DFT results

When BaB2S2O10 in #154 is calculated with G0W0@r2SCAN, the computed difference between the direct and fundamental G0W0 band gaps without excitonic effects is 0.00 eV.
We ran r2SCAN on CaPdBN in #129 and found that its shear modulus G is 65 GPa and its Young's modulus of elasticity is 167 GPa.
We ran PBE on Co2Ga2Ge in P-4c2 and found that its mass density is 7.91 g/cm3, its decomposition energy ΔEd (compound minus competing phases) is 60 meV per atom, its cohesion energy is 3.98 eV/atom and its total DOS at the Fermi energy is 0.26 per eV per atom.
We ran r2SCAN on Mg2CdBi2 in #164 and found that its mass density is 6.67 g/cm3, its cohesion energy is 1.96 eV/atom and its total DOS at the Fermi energy is 0.177 per eV per atom.